Computed values

Task: estimate the r2SCAN meta-GGA result for an O atom (bonded to 3 In; to 2 In and 1 Zn without the defect; 3.13 Å from the defect) at interstitial H (charge -1; as H on metal; nearest metals Zn at 1.7 Å, In at 2.2 Å, In at 2.4 Å, Zn at 3.1 Å and In at 3.1 Å) in amorphous In-Zn oxide (In:Zn = 5:1) (remark: such values missed their lab check; a learned potential made the glass; usually not the lowest form at this charge; includes a lasting rearrangement of the glass).
Answer: C_Q(¹⁷O) 3.65 MHz and EFG asymmetry parameter η 0.42

Q: What does LAK on r²SCAN geometries give for an O atom (bonded to 3 Ga; 2.76 Å from the defect) at an O vacancy holding one H (charge +1; as H on metal; the missing O was bonded to 2 In and 2 Ga; nearest metals Ga at 1.8 Å, Ga at 2.6 Å, In at 2.7 Å, Ga at 3.5 Å and Ga at 3.5 Å) in amorphous In-Ga oxide (In:Ga = 2:1) (remark: such values missed their lab check; a learned potential made the glass; includes a lasting rearrangement of the glass)?
A: The C_Q(¹⁷O) is 4.52 MHz.